DFT results

crystal & space group & system & experiment & theory & remark & result \\
\hline
AlIn$_{7}$P$_{7}$As & Pm, no. 6 & neutral P vacancy ($\mathrm{V_{P}}$) (site 2 of 7), 32-atom cell & - & HSE06 & - & computed E$_{gap}$ (HOMO-LUMO) 0.000 eV \\
Sc$_{2}$S$_{2}$Te & Immm, no. 71 & - & - & MACE-MPA-0 (machine-learned potential) & - & V/N 25.4 Å³/atom \\
ZrHfSe$_{3}$Te & C2/m, no. 12 & - & - & LDA & doubtful: it includes the strain energy of another functional's geometry & formation energy -1.19 eV/atom \\
WNb & Fd-3m, no. 227 & (111) face, 7.4 Å film & - & PET-OMat-S (machine-learned potential) & - & surface energy σ 2.70 J/m^2 \\
Cr$_{4}$MnMgSe$_{8}$ & I-4m2, no. 119 & - & - & evGW@r2SCAN & - & computed maximum bandgap in the neighbourhood of the Fermi energy 2.165 eV; computed E$_{gap}$ (HOMO-LUMO) 2.165 eV \\
VNb$_{4}$Ta$_{2}$N$_{7}$ & P-6m2, no. 187 & - & - & r2SCANh & doubtful & computed E$_{gap}$ (HOMO-LUMO) 0.175 eV \\
Co$_{3}$VSe$_{4}$ & P-43m, no. 215 & As on the Se site ($\mathrm{As_{Se}}$), 25% As & - & r²SCAN & - & unit-cell parameter a 5.284 Å; average distance from the impurity site to the 4 nearest atoms 2.328 Å; change in cell volume per atom -0.854 % \\
BiMg$_{2}$Rb$_{2}$As & Imma, no. 74 & - & - & r²SCAN & - & V/N 32.6 Å³/atom \\
RuZr$_{6}$Te$_{2}$ & P-62m, no. 189 & - & - & LDA & - & density of states within about 0.4 eV of the Fermi energy 0.810 states/eV per atom \\
Y$_{2}$C & P-3m1, no. 164 & - & - & GGA-PBEsol & - & formation energy -0.31 eV/atom \\
Au$_{2}$TiHf & C2/m, no. 12 & - & - & LDA & - & computed band-gap energy 0.00 eV \\
Co$_{3}$Si & I4/mmm, no. 139 & (100) face, 3.5 Å film & - & BLYP & - & work function 4.04 eV \\
Y4Bi3 & I-43d & Sb substituting for Bi, 1 in 12 & - & r²SCAN & - & substitutional energy -0.63 eV \\
K$_{2}$Te$_{3}$ & Pnma, no. 62 & Bi on the Te site ($\mathrm{Bi_{Te}}$) (6-fold site), 1 in 24 & - & HSE06 & - & computed maximum bandgap in the neighbourhood of the Fermi energy 0.927 eV; computed E$_{gap}$ (HOMO-LUMO) 0.927 eV; total magnetization of the cell 1 Bohr magnetons; largest on-site spin moment 0.334 Bohr magnetons \\
Cu$_{2}$YbSi$_{2}$ & - & (100) thin film, about 8 Å thick, with Pt for the outermost Cu & - & SOGGA & - & work function 4.30 eV \\
Mo$_{2}$SeTe$_{3}$ & - & neutral Mo antisite on the Se site ($\mathrm{Mo_{Se}}$) in a sheet, 36-atom cell & - & HSE06 & - & density of states within about 0.4 eV of the Fermi energy 0.236 states/eV per atom \\
NbTe$_{4}$ & C2/c, no. 15 & Sn on the Nb site ($\mathrm{Sn_{Nb}}$), 1 in 6 & - & N12 & doubtful: it includes the strain energy of another functional's geometry & substitutional energy 2.38 eV \\
HfSeTe & - & neutral Hf vacancy (next to 4 Se and 2 Te) in a sheet, 27-atom cell, from the pure elements & - & GGA-PBEsol & - & formation energy E$_{f}$ 4.96 eV \\
AuCu & Pmma & Pd substituting for Au, 1 in 16 & - & r²SCAN & - & substitutional energy -0.28 eV \\
Al$_{3}$Cu$_{4}$ & R3m, no. 160 & - & - & PET-OMat-S (machine-learned potential) & - & formation energy -0.06 eV/atom \\
HfNi$_{2}$Ge$_{2}$ & I4/mmm, no. 139 & (100) face, 3.8 Å film & - & HSE06 & - & work function 4.53 eV \\
VTiMnSe$_{4}$ & P1, no. 1 & Zr on the Ti site ($\mathrm{Zr_{Ti}}$), 1 in 4 & - & HSE06 & - & computed maximum bandgap in the neighbourhood of the Fermi energy 0.967 eV; computed E$_{gap}$ (HOMO-LUMO) 0.967 eV; total magnetization of the cell 0.000 Bohr magnetons; largest on-site spin moment 4.524 Bohr magnetons \\
AgTeSe4 & P2/c & (110) surface, 4.0 Å film & - & PET-OMAD-S (machine-learned potential) & - & surface energy σ 0.13 J/m^2 \\
Nb$_{2}$Ta$_{2}$TiC$_{4}$ & Cm, no. 8 & - & - & OFR2 & doubtful: it includes the strain energy of another functional's geometry & formation energy -0.78 eV/atom \\
Rb2CrH5 & P4/mmm & Ni substituting for Cr, 1 in 4 & - & MACE-MPA-0 (machine-learned potential) & not the ground state & substitutional energy -0.28 eV \\
TaNbCN & P3m1 & - & - & r²SCAN & - & unit-cell parameter a 3.025 Å; c 16.46 Å \\
wurtzite ZnSe & P63mc & C substituting for Zn, 1 in 18 & undoped ZnSe (wurtzite, P63mc): band gap 2.8 eV (300 K, direct) & B1WC & - & computed maximum bandgap in the neighbourhood of the Fermi energy 1.946 eV; computed E$_{gap}$ (HOMO-LUMO) 1.946 eV \\
Ni$_{17}$Nb & C2/m, no. 12 & middle pair & - & PET-OMat-S (machine-learned potential) & - & pair interaction energy (negative = attractive) -0.236 eV \\
ScLa$_{4}$ & - & (110) thin film, about 8 Å thick ({100} on the underlying cubic axes) & - & vdW-DF-cx & - & work function 2.15 eV \\
Fe5Zn & Cmmm & (010) surface, 11.8 Å film & - & MS-PBEl & doubtful: it includes the strain energy of another functional's geometry & surface energy σ 2.70 J/m^2 \\
Pt$_{2}$B & Pnnm, no. 58 & (010) face, 13.9 Å film & - & GGA-PBEsol & doubtful & density of states within about 0.2 eV of the Fermi energy 0.294 states/eV per atom \\
β-Nb$_{2}$C & - & Si on the Nb site ($\mathrm{Si_{Nb}}$), 1 in 18 & - & r²SCAN & - & unit-cell parameter a 5.430 Å; c 4.934 Å; average distance from the impurity site to the 3 nearest atoms 2.310 Å; change in cell volume per atom -0.708 % \\